{"formula": "monoclinic Hf3ZrC2Si2", "sg": "No. 6", "xc": "DFT (PBEsol)", "remark": "doubtful: the cell and its end members may not have kept one structure", "formation energy referenced to the Pmc21 phases of Zr2CSi and Hf2CSi [meV atom⁻¹]": -0.364}
{"formula": "monoclinic HfZr3C2Si2", "sg": "No. 6", "xc": "r2SCAN+D3(BJ)", "remark": "doubtful: it includes the strain energy of another functional's geometry", "formation energy referenced to the Pmc21 phases of Zr2CSi and Hf2CSi [meV atom⁻¹]": -0.212}
{"formula": "HfZrCSi", "sg": "Pmc21", "xc": "r2SCAN+D3(BJ)", "remark": "doubtful: it includes the strain energy of another functional's geometry", "formation energy referenced to the Pmc21 phases of Zr2CSi and Hf2CSi [meV atom⁻¹]": -0.845}